First-principles data

Sr$_{2}$PtZn in P4/mmm
functional: HSE06 hybrid DFT
remark: doubtful: it includes the strain energy of another functional's geometry
ΔH$_{f}$: -0.4 eV/atom

BaZn2AgGe in I4mm
functional: BEEF-vdW
remark: doubtful: it includes the strain energy of another functional's geometry
ΔH$_{f}$: -0.3 eV/atom

Ag$_{2}$ZrSeTe$_{2}$ in Cmc2$_{1}$
functional: r2SCAN meta-GGA
ΔH$_{f}$: -0.6 eV/atom

Ta$_{3}$VPt$_{4}$ in I4/mmm
functional: AM05
remark: doubtful: it includes the strain energy of another functional's geometry
ΔH$_{f}$: -0.6 eV/atom

MgHfAu2Si2 in P-6m2
functional: HSE06 hybrid DFT
remark: doubtful: it includes the strain energy of another functional's geometry
ΔH$_{f}$: -0.5 eV/atom

MgPd$_{5}$Al$_{4}$ in P4/mmm
functional: PET-OMat-S (machine-learned potential)
ΔH$_{f}$: -0.9 eV/atom

zincblende Si$_{0.5}$Ge$_{0.5}$
functional: DFT (PBEsol)
ΔH$_{f}$: 0.0 eV/atom

Zn$_{2}$Si in P-3m1
functional: DFT-LDA
ΔH$_{f}$: 0.2 eV/atom